[r2SCAN] amorphous InGaZnO4 of low density (5.24 g/cm³), O atom (bonded to 3 In; 3.39 Å from the defect) at an O vacancy (charge 0; the missing O was bonded to 3 In and 1 Zn; nearest metals In at 1.5 Å, In at 2.0 Å, Zn at 2.8 Å, In at 2.8 Å and In at 3.3 Å) (remark: not checked against measurements; a learned potential made the glass; with the core hole its sign may differ): initial-state O 1s core-level shift (CLS) from the mean O binding energy in the defect-free film = -0.27 eV, initial-state ΔBE(O 1s) vs. the same atom without the defect = -0.21 eV